Q: What does DFT (r2SCAN) give for ScHf3C2S2 (P3m1, No. 156)?
A: The unit-cell parameter a is 3.391 angstrom, the unit-cell edge length c is 12.02 angstrom, the density is 9.275 g/cc, the average nearest-neighbor distance ⟨dNN⟩ is 2.383 angstrom and the minimum interatomic distance is 2.273 angstrom.

Q: What does HISS give for the (10-11) surface of Ni2CuSn4 (R-3m) (10.7 Å film)?
A: The electron work function is 4.53 eV.

Q: What does HSEsol give for Pt2Ni (001) (I4/mmm, No. 139) (5.5 Å thick layer) (remark: doubtful: it includes the strain energy of another functional's geometry)?
A: The surface formation energy is 1.95 J m⁻².

Q: What does DFT (r2SCAN) give for the (100) surface of MgTl2SiTe4 (I-42m) (4.2 Å film)?
A: The ionisation energy is 5.54 eV.

Q: What does hybrid DFT (HSE06) give for BaIr2PdGa4 (11-20) (R-3m, No. 166) (8.5 Å thick layer)?
A: The theoretical E_gap is 0.00 eV.

Task: estimate the DFT (r2SCAN) result for the (10-10) surface of La6GaSn2 (P-62m) (14.1 Å film).
Answer: surface formation energy 0.88 J m⁻²

Task: estimate the DFT (r2SCAN) result for Ru replacing Au in Nb3Au2 (I4/mmm, No. 139) (on 1 of 10 sublattice sites).
Answer: density of states within about 0.4 eV of the Fermi energy 0.670 states/eV per atom

Q: What does r2SCAN+rVV10 give for a neutral Co-on-Ta antisite (next to 12 Co, 2 Nb and 2 Ta) in TiTa2NbCo8 (Pmm2, No. 25) (24-atom supercell)?
A: The density of states within about 0.4 eV of the Fermi energy is 1.143 states/eV per atom, the spin polarization around the Fermi energy is -15.87 %, the M_tot per cell is 24.16 μ_B and the largest local magnetic moment (spin contribution) is 1.784 μ_B.

Task: estimate the PBEsol+DMFT result for MnCo4Ga3 (Pmmm, No. 47).
Answer: max. long-lived d moment (PM state) 3.446 μ_B and maximum short-time (τ = 0) d-shell moment 3.625 μ_B

Q: What does GAM give for C replacing N (site 3 of 8) in Hf3Zr2V3N8 (R3m, No. 160) (doped with 4.17% carbon) (remark: doubtful: the cells may differ in a second way, such as a distortion that only some of them made, so their differences needn't come from the stated change)?
A: The density of states within about 0.4 eV of the Fermi energy is 0.418 states/eV per atom, the spin polarization around the Fermi energy is 19.59 %, the M_tot per cell is 2.181 μ_B and the largest local magnetic moment (spin contribution) is 1.520 μ_B.

Task: estimate the SevenNet-0 (machine-learned potential) result for Sr2MgSb2 (Cmc21, No. 36).
Answer: lowest optical phonon frequency at Γ (imaginary shown as negative) 48.35 cm⁻¹

Q: What does DFT (r2SCAN) give for MnPt2Sn4 (10-11) (R-3m, No. 166) (11.1 Å thick layer)?
A: The electron work function is 4.31 eV.

Task: estimate the DFT-PBEsol result for ordered LaAs0.5P0.5 (P4/mmm, No. 123).
Answer: atomic volume 27.6 Å3/atom

Q: What does DFT (r2SCAN) give for ordered YTe0.125Se0.125S0.75 (Immm, No. 71)?
A: The average distance from Te to its 6 nearest neighbors is 3.050 angstrom.

Task: estimate the rev-vdW-DF2 result for a neutral C vacancy in Si11C (P-4m2) (48-atom cell).
Answer: density of states within about 0.4 eV of the Fermi energy 0.090 states/eV per atom

Q: What does r2SCAN+rVV10 give for Y2IrRh (P4/mmm, No. 123)?
A: The density of states within about 0.4 eV of the Fermi energy is 0.391 states/eV per atom.

Task: estimate the MGGAC result for neutral Ar in an interstitial position in ordered ZrTiGe0.5Si0.5 (P4mm, No. 99) (24-atom supercell).
Answer: density of states within about 0.4 eV of the Fermi energy 0.638 states/eV per atom

Task: estimate the DFT (r2SCAN) result for AuAgCuIn3 (C2/m, No. 12).
Answer: atomic volume 19.9 Å3/atom

Task: estimate the DFT (r2SCAN) result for Sc2TiNbGe2 (001) (P-4m2, No. 115) (14.6 Å thick layer).
Answer: average nearest-neighbor distance ⟨dNN⟩ 2.782 angstrom, z_max − z_min of the slab's atomic positions 12.23 angstrom and minimum interatomic distance 2.761 angstrom

Task: estimate the DFT (r2SCAN) result for Zr5Fe4Rh (110) (P4/mmm, No. 123) (8.9 Å thick layer).
Answer: electron work function 4.05 eV

Task: estimate the DFT (r2SCAN) result for the (110) surface of ZrRuSb (F-43m) (11.1 Å film).
Answer: density of states within about 0.2 eV of the Fermi energy 0.888 states/eV per atom

Q: What does DFT-PBEsol give for a neutral Nb-site vacancy (site 5 of 5) in TaNb14Sb (P4/mmm, No. 123) (32-atom host supercell, chemical potentials taken from the elemental phases)?
A: The ΔEf is 2.68 eV.

Task: estimate the DFT (r2SCAN) result for Ta replacing Zr in Hf3Zr2Ge3 (P63/mcm, No. 193) (on 1 of 8 sublattice sites).
Answer: ΔE_sub 0.57 eV

Q: What does DFT (r2SCAN) give for a neutral Zn-on-Ge antisite in Y3PdZn3Ge2 (P31m, No. 157) (54-atom supercell)?
A: The mean outward relaxation of the nearest neighbours around the defect is -0.020 angstrom and the maximum atomic displacement in the host lattice is 0.066 angstrom.